Simulation summary

formula & case & method & remark & log10 of the backward rate constant in s⁻¹ (300 °C, per site at unit coverages) \\
\hline
CH₃OH* → CH₃O* + H* on Mo(110) already carrying 10.7 × 10¹⁴ F adatoms/cm² & surface cell area 1.12 nm² & harmonic transition-state theory on r²SCAN+rVV10//rev-vdW-DF2 & the same calculation in rev-vdW-DF2 missed its lab check on clean surfaces' barriers; the layer has a lower arrangement that the search missed; the barrier may be too high, as the path starts above the reactants' lowest state; counts from the reactant's rearranged layer; the top may be too high, as its layer is in a higher form than the reactant's & -1.4 \\
CH₃C(a) → CH₂C(a) + H(a) on the Si-terminated (112) face of the tetragonal polymorph of MoSi₂ & - & harmonic transition-state theory on optB88-vdW//rev-vdW-DF2 & the same calculation in rev-vdW-DF2 missed its lab check on barriers; the surface itself rearranges & 3.6 \\